Computed values

According to r²SCAN, a dilute N solute in Ti5Al2C3 (space group R-3m) has a heat of solution of N on C's site of -4.08 eV, a heat of solution of N on C's site at saturation of -0.22 eV and a change of volume by one atom of N on C's site of -2.6 Å³. At the PBE0 level, rhombohedral AuAl31O48 (space group #146) shows a calculated band gap of 3.36 eV. According to r2SCAN+rVV10, the tetragonal ZnIn2SnP4 (211) surface (space group #121) has a surface energy of 0.96 J/m2. At the r²SCAN level, dilute-limit Cr incorporation in trigonal CrNi15Si24 (space group #156) shows a heat of solution of the dopant of 0.99 eV, a heat of solution of the dopant at saturation of 1.59 eV, a change of volume by one atom of the dopant of 6.6 Å³ and a binding energy of the dopant with a vacancy of -0.01 eV. At the r²SCAN level, the (21-31) surface of HfNi6Ge4 (space group P-6m2) (no spin) shows a surface energy of 1.67 J/m2. According to r²SCAN, the (110) surface of triclinic Au9Si2O8(NO3) (space group #1) (remark: may be polar) has a surface energy of 0.12 J/m2. According to r²SCAN, tetragonal HfCuGe2 (space group #129) has a mean energy of a set of vacancies of 1.44 eV. At the r2SCAN+rVV10 level, monoclinic Rb3BP2 (space group #15) shows a shear modulus of 9 GPa and a Young's modulus of 23 GPa.